Computed values

[DD-r²SCANH with spin-orbit coupling] pyrochlore Sc2Ge2O7: calculated energy gap = 6.49 eV
[r²SCAN] tetragonal Fe4 Ni15 Si1 (space group P4/mmm) (remark: the magnetic order is undecided): net magnetization = 1.11 Bohr magnetons per atom
[HSE06 with spin-orbit coupling where it matters, over all directions] hexagonal Mg2 O8 Ti3 (space group P63mc): CBM effective mass = 2.71 m0
[r²SCAN] orthorhombic Al2 Mg5 Sr1 (space group Immm), (103) surface plane: WF = 3.83 eV
[r²SCAN+rVV10] tetragonal Ag2 Be1 S4 Si1 (space group I-4): particle elongation (Gibbs–Wulff construction) = 1.08, flatness of the Wulff construction = 1, percentage area of the main crystallographic form in the equilibrium habit = 57 %, average surface energy γ_avg of the Wulff particle = 0.67 J/m², E_f of a 5 nm nanoparticle = -0.560 eV atom⁻¹, equilibrium morphology sphericity = 0.94
[r²SCAN] tetragonal Cs2 O7 Sr1 Ta2 (space group I4/mmm): calculated energy gap = 2.59 eV
[r²SCAN] tetragonal Ca5 Si3 (space group I4/mcm), (112) surface plane: surface energy = 0.78 J/m²
[r²SCAN] orthorhombic B1 Co1 Mo1 (space group Pnma), (012) surface plane, no spin: WF = 4.55 eV
[r²SCAN] ScTi2PtN (space group I4/mcm), (001) surface: surface energy = 1.99 J/m²
[r²SCAN+rVV10] orthorhombic Ba1 Cu2 Ge1 Te4 (space group Ama2): average volume per atom = 30.3 Å³/atom
[r²SCAN, against HSE06's band edges] rock-salt ZnO, interstitial Au atom: E_C − E_D = 0.11 eV, distance of the deepest charge transition level from the closer band edge = 0.11 eV
[r²SCAN] AlSe (space group R3m): formation enthalpy = -0.84 eV atom⁻¹
[r²SCAN] Sc2Ir5GeB2 (space group P4/mbm), (201) surface: surface energy = 2.08 J/m²
[r²SCAN+rVV10] tetragonal Ce5 Sn3 (space group I4/mcm): largest atomic magnetic moment = 1.33 μB, spontaneous magnetization = 0.41 T, absolute DOS spin polarization at E_F = 58 %
[r²SCAN] SrAl2Si2O8 (space group C2/c): average volume per atom = 13.5 Å³/atom
[r²SCAN] tetragonal Co5 Fe1 Ga2 (space group I4/mmm), (001) surface plane: surface energy = 2.09 J/m²
[r²SCAN] tetragonal Hf1 N4 Ti4 (space group I4/m): shear modulus G = 139 GPa, E = 351 GPa
[r²SCAN+rVV10] Li2TlBi (space group Fm-3m), (211) surface: surface energy = 0.53 J/m²
[r²SCAN+rVV10] orthorhombic Bi2 La5 Si2 (space group Cmce): average volume per atom = 30.9 Å³/atom
[HSE06+D3] AgHg2GaTe4 (space group I-42m): formation enthalpy = -0.25 eV atom⁻¹
[r²SCAN] tetragonal La3 N6 V2 (space group I4/mmm), face: (1 0 0), rich: N: (100) surface energy γ for the lowest-energy termination at the nitrogen-rich limit = 1.22 J/m², work function of the most stable (100) termination in the N-rich limit = 2.79 eV
[r²SCAN] hexagonal Cu1 Ni5 Si3 (space group P63/mcm), (10-10) surface plane, no spin: surface energy = 1.70 J/m²
[r²SCAN] rhombohedral Mg1 O3 Pt1 (space group R-3): self-trapping energy of the hole polaron = 0.08 eV, separation between the STH level and the top of the valence band = 0.57 eV
[r²SCAN] tetragonal N1 Ti1 V1 (space group P4/nmm): bulk modulus K = 242 GPa